monoclinic Fe$_6$PtNi$_2$ (space group C2/m, #12), (100) surface, film thickness 10.5 Å / PET-OMat-S (machine-learned potential) / surface energy 2.68 J/m2
cubic V$_4$AlSe$_8$ (space group F$\bar{4}$3m, #216) / hybrid DFT (HSE06) / largest spin moment on one atom 1.493 μB
rhombohedral Y$_2$Se$_3$ (space group R$\bar{3}$c, #167), (0001) surface, film thickness 9.6 Å / DFT (r2SCAN) / electron affinity 4.46 eV
TiRhCu2 (space group I4/mmm), Sc substituting for Ti, 1 in 9 / DFT (r2SCAN) / substitution energy -0.39 eV
cubic Ti$_6$Ni$_7$Al$_{16}$ (space group Fm$\bar{3}$m, #225) / PET-OMat-S (machine-learned potential) / formation energy -0.57 eV/atom
monoclinic Pd$_3$Cu$_7$ (space group C2/m, #12) / DFT (PBEsol) / elastic Debye temperature 344.3 K
monoclinic SrZnF$_4$ (space group C2/c, #15) / DFT-LDA / theoretical widest gap near the Fermi level 4.959 eV / theoretical gap between filled and empty levels 4.959 eV
monoclinic MnGe$_2$Cl$_6$ (space group C2/m, #12), neutral vacant Cl site (Va$_\text{Cl}$) (1-fold site), 27-atom simulation cell, with respect to the elemental phases / rev-vdW-DF2 / formation energy 3.39 eV
tetragonal SrZn$_2$InGa (space group I4mm, #107), (100) surface, film thickness 8.8 Å / DFT-LDA (remark: doubtful: it includes the strain energy of another functional's geometry) / surface energy 1.16 J/m2
trigonal CsTlTe (space group P3m1, #156), (11$\bar{2}$0) surface, film thickness 7.5 Å / r²SCAN+SOC / ionization energy 3.39 eV
Au$_3$Ag$_4$, (001) thin film, thickness ≈ 12 Å, Cd substituted for the outermost Ag / hybrid DFT (HSE06) / density of states within about 0.2 eV of the Fermi level 0.265 states/eV per atom
hexagonal SrNi$_2$Ge (space group P6$_3$/mmc, #194), neutral Ge antisite on the Ni site (Ge$_\text{Ni}$), calculated in a cell of 32 atoms / hybrid DFT (HSE06) / density of states within about 0.4 eV of the Fermi level 0.425 states/eV per atom
hexagonal CuZn$_{15}$ (space group P$\bar{6}$m2, #187), Ga replacing Zn (Ga$_\text{Zn}$) (site 1 of 5), sublattice concentration 1/45 / DFT (PBEsol) (remark: doubtful) / density of states within about 0.4 eV of the Fermi level 0.194 states/eV per atom
Hf5Zr2N2 (space group C2/m) / r²SCAN+SOC (remark: doubtful: it includes the strain energy of another functional's geometry) / formation energy -0.84 eV/atom
orthorhombic CaIrGa$_4$ (space group Pmma, #51), Ge replacing Ga (Ge$_\text{Ga}$) (next to 2 Ca, 8 Ga and 2 Ir), sublattice concentration 1/16 / hybrid DFT (HSE06) / density of states within about 0.4 eV of the Fermi level 0.161 states/eV per atom
monoclinic Ga$_4$AlP$_4$Sb (space group Cm, #8) / DFT (PBEsol) (remark: without LO-TO splitting) / highest zone-center phonon frequency 435 cm-1
trigonal Nb$_2$WMoC$_4$ (space group P3m1, #156), (11$\bar{2}$0) surface, film thickness 7.4 Å / DFT (PBEsol) / density of states within about 0.2 eV of the Fermi level 0.568 states/eV per atom
trigonal MgCdZn$_6$O$_8$ (space group P3m1, #156), neutral vacant O site (Va$_\text{O}$) (site 3 of 4), 32-atom simulation cell, with respect to the elemental phases / MACE-MPA-0 (machine-learned potential) / formation energy 4.91 eV
orthorhombic La$_4$Ce$_2$CoSn$_2$ (space group Amm2, #38) / mBEEF (remark: doubtful: it includes the strain energy of another functional's geometry) / energy of mixing from La6CoSn2 and Ce6CoSn2 in the P-62m structure 8.907 meV/atom
monoclinic NbWS$_3$Se (space group P2$_1$/m, #11) / r²SCAN+rVV10+SOC / density of states within about 0.4 eV of the Fermi level 0.408 states/eV per atom
PtSbS (space group P213), neutral S-on-Pt antisite, 24-atom cell, from the pure elements / TM (remark: doubtful: it includes the strain energy of another functional's geometry) / formation energy 1.55 eV
SrAu$_2$AgAl$_2$, (11$\bar{2}$0) thin film, thickness ≈ 9 Å, Li substituted for the outermost Ag / DFT (PBEsol) (remark: doubtful) / density of states within about 0.2 eV of the Fermi level 0.590 states/eV per atom
fergusonite SmNbO$_4$, (010) surface, film thickness 5.5 Å / DFT (PBEsol) / surface energy 1.14 J/m2
orthorhombic ZrCoGe (space group Pnma, #62), (001) surface, film thickness 7.1 Å / DFT-LDA / density of states within about 0.2 eV of the Fermi level 1.099 states/eV per atom
LaYSc2Zn2In2 (space group P-4m2) / hybrid DFT (HSE06) / density of states within about 0.4 eV of the Fermi level 0.588 states/eV per atom / shear modulus (Hill average) 31.94 GPa / Young's modulus (Hill average) 81.70 GPa / highest zone-centre vibration of the computed cell 204.4 cm⁻¹ / Poisson's ratio (Hill average) 0.279 / longitudinal speed of sound in a polycrystal 4.230 km/s
cubic Sc$_2$FePt (space group Fm$\bar{3}$m, #225), Ni replacing Fe (Ni$_\text{Fe}$), sublattice concentration 1/8 / DFT (r2SCAN) / density of states within about 0.4 eV of the Fermi level 0.888 states/eV per atom / spin polarisation near the Fermi level -44.88 %
rhombohedral Ti$_2$InN (space group R$\bar{3}$m, #166), Sn replacing In (Sn$_\text{In}$), sublattice concentration 1/7 / mBEEF (remark: doubtful: it includes the strain energy of another functional's geometry) / substitution energy 0.15 eV
rhombohedral MgV$_2$O$_4$ (space group R3m, #160), neutral vacant Mg site (Va$_\text{Mg}$) (4-fold site), 28-atom simulation cell, with respect to the elemental phases / DFT (r2SCAN) (remark: doubtful: it includes the strain energy of another functional's geometry) / formation energy 4.37 eV
trigonal La$_2$PbCl$_2$ (space group P$\bar{3}$m1, #164) / HSE06+D3(BJ) / theoretical widest gap near the Fermi level 0.720 eV / theoretical gap between filled and empty levels 0.720 eV
YFe6Si6 (space group P6/mmm), (10-11) surface, 11.1 Å film / r²SCAN+rVV10 (remark: doubtful: it includes the strain energy of another functional's geometry) / surface energy 2.10 J/m2
cubic Sr$_2$ScTiO$_6$ (space group Fm$\bar{3}$m, #225) / MACE-MPA-0 (machine-learned potential) / Poisson's ratio (Hill average) 0.302 / longitudinal speed of sound in a polycrystal 7.166 km/s / transverse speed of sound in a polycrystal 3.813 km/s / elastic Debye temperature 537.4 K
monoclinic In$_2$Ga$_2$P$_3$As (space group Pm, #6), neutral P antisite on the As site (P$_\text{As}$) (next to 1 Ga and 3 In), 32-atom simulation cell, with respect to the elemental phases / r²SCAN+rVV10 / formation energy -0.11 eV